## FeSi-type RuSi, (001) slab, thickness t = 11.8 Å
PBE results
mean nearest-neighbour distance: 2.406 Å
distance between the top and bottom atomic planes of the slab: 10.17 Å
minimum atomic pair distance r_min: 2.384 Å

## ordered Mg₀.₇₅Cd₀.₂₅ (space group Pm-3m), (111) slab, thickness t = 12.5 Å
LDA results
mean nearest-neighbour distance: 3.055 Å
distance between the top and bottom atomic planes of the slab: 10.21 Å
minimum atomic pair distance r_min: 3.039 Å

## rock salt ScP (space group Fm-3m), (001) slab, thickness t = 8.0 Å
PBE results
mean nearest-neighbour distance: 2.613 Å
distance between the top and bottom atomic planes of the slab: 5.443 Å
minimum atomic pair distance r_min: 2.566 Å

## 2H-AlP, (10-10) slab, thickness t = 13.4 Å
PBEsol results
mean nearest-neighbour distance: 2.334 Å
distance between the top and bottom atomic planes of the slab: 11.57 Å
minimum atomic pair distance r_min: 2.255 Å

## ScInN2 (space group R-3m), (11-20) surface, 8.2 Å film
r2SCAN results
mean nearest-neighbour distance: 2.174 Å
distance between the top and bottom atomic planes of the slab: 6.455 Å
minimum atomic pair distance r_min: 2.078 Å

## ordered Zr₀.₅Ti₀.₅Si₂ (space group F222), (110) slab, thickness t = 4.3 Å
PBEsol results
mean nearest-neighbour distance: 2.461 Å
distance between the top and bottom atomic planes of the slab: 2.994 Å
minimum atomic pair distance r_min: 2.386 Å

## CoAl₅, (001) thin film, ~13 Å slab cut parallel to {111} of the cubic parent structure, with In occupying the outermost Al sites
PBEsol results
mean nearest-neighbour distance: 2.535 Å
height difference Δz between the highest and lowest atoms: 12.89 Å
substituent–host nearest-neighbor distance in the film: 3.070 Å

## ordered Ta₀.₅Nb₀.₅C (space group P-6m2), (11-20) slab, thickness t = 3.7 Å
PBEsol results
mean nearest-neighbour distance: 2.085 Å
distance between the top and bottom atomic planes of the slab: 2.944 Å
minimum atomic pair distance r_min: 2.000 Å

## Rb2SnF6 (space group P-3m1), (10-10) surface, 5.4 Å film
PBE results
mean nearest-neighbour distance: 2.211 Å
distance between the top and bottom atomic planes of the slab: 3.244 Å
minimum atomic pair distance r_min: 1.985 Å

## FeCoB2 (space group Pmc21), (010) surface, 11.7 Å film
PBEsol results
mean nearest-neighbour distance: 1.925 Å
distance between the top and bottom atomic planes of the slab: 10.65 Å
minimum atomic pair distance r_min: 1.709 Å

## Ga₂AlAsSb₂ (space group Imm2), (100) slab, thickness t = 6.4 Å
r2SCAN results
mean nearest-neighbour distance: 2.559 Å
distance between the top and bottom atomic planes of the slab: 4.876 Å
minimum atomic pair distance r_min: 2.447 Å

## TiMoCo (space group Ima2), (010) slab, thickness t = 11.7 Å
PBEsol results
mean nearest-neighbour distance: 2.439 Å
distance between the top and bottom atomic planes of the slab: 10.33 Å
minimum atomic pair distance r_min: 2.349 Å

## FeTaO₄ (space group P2₁/c), (001) slab, thickness t = 5.1 Å
r2SCAN results
remark: not the ground state
mean nearest-neighbour distance: 1.877 Å
distance between the top and bottom atomic planes of the slab: 4.189 Å
minimum atomic pair distance r_min: 1.859 Å

## NiCu₂ (space group Immm), (010) slab, thickness t = 7.2 Å
PBE results
mean nearest-neighbour distance: 2.488 Å
distance between the top and bottom atomic planes of the slab: 5.330 Å
minimum atomic pair distance r_min: 2.487 Å

## Zn₃CoBr₈, free-standing 2D crystal
r2SCAN results
mean nearest-neighbour distance: 2.606 Å
height difference Δz between the highest and lowest atoms: 2.959 Å
cell parameter a: 7.503 Å
average distance d_avg from Co to the 6 nearest atoms: 2.597 Å
average distance d_avg from Zn to the 6 nearest atoms: 2.618 Å

## ordered SnS₁.₅Se₀.₅ (space group Cm), free-standing 2D crystal, 1 layer thick
r²SCAN+D3(BJ) results
mean nearest-neighbour distance: 2.592 Å
height difference Δz between the highest and lowest atoms: 3.075 Å
cell parameter a: 3.700 Å
unit-cell parameter b: 6.399 Å